At the PBEsol+SOC level, Heusler AlCu2Ti shows an electronic density of states near the Fermi level (within about 0.4 eV) of 0.461 states/eV per atom.
At the vdW-DF3-opt1 level, Si4CGe3 in Cm shows an electronic density of states near the Fermi level (within about 0.4 eV) of 0.103 states/eV per atom.
At the optB88-vdW level, a neutral missing Al atom (v_Al) (9-fold site) in Al16Rh7Ti6 in Fm-3m (periodic cell with 29 atoms) shows an electronic density of states near the Fermi level (within about 0.4 eV) of 0.650 states/eV per atom.
At the HSE06 level, Rh-site Ru (Ru_Rh) in Al3Cu2RhHf3 in P31m (sublattice concentration 1/6) shows an electronic density of states near the Fermi level (within about 0.4 eV) of 0.478 states/eV per atom.
According to OFR2, Hf-site Au (Au_Hf) (6-fold site) in Hf3Ge2 in P4/mbm (sublattice concentration 1/18) has an electronic density of states near the Fermi level (within about 0.4 eV) of 0.583 states/eV per atom.
At the LDA level, a neutral Ba interstitial (Ba_i) in SnAl5CaBa4 in P-6m2 (periodic cell with 33 atoms) shows an electronic density of states near the Fermi level (within about 0.4 eV) of 0.415 states/eV per atom.
At the PBEsol level, Ti-site Sn (Sn_Ti) (site 3 of 3) in Al2Ti5C3 in R-3m (sublattice concentration 1/20) shows an electronic density of states near the Fermi level (within about 0.4 eV) of 0.358 states/eV per atom.
According to PBEsol, Co substituting for Rh (12-fold site) in Rh3Al in P4/mbm (1 in 24) has an electronic density of states near the Fermi level (within about 0.4 eV) of 0.890 states/eV per atom, an electron spin polarization in an energy window around E_F of -4.35 %, a total spin magnetic moment of the cell of 0.912 Bohr magnetons and a maximum local spin moment of 0.977 Bohr magnetons.